Within harmonic transition-state theory on optB88-vdW//rev-vdW-DF2, the dissociation of adsorbed C2H6 into adsorbed C2H5 and H on Ru(10-15) (remark: the same calculation in rev-vdW-DF2 missed its lab check on barriers) is found to have a base-10 logarithm of the forward reaction rate constant in s⁻¹ at 200 °C of 8.3, a base-10 logarithm of the forward reaction rate constant in s⁻¹ at 300 °C of 9.0, a base-10 logarithm of the forward reaction rate constant in s⁻¹ at 400 °C of 9.5, a lg(k_rev/s⁻¹) at 300 °C, site-normalised, unit coverages of 6.2 and a log10 of the reaction probability per gas-surface collision at 300 °C of -1.5.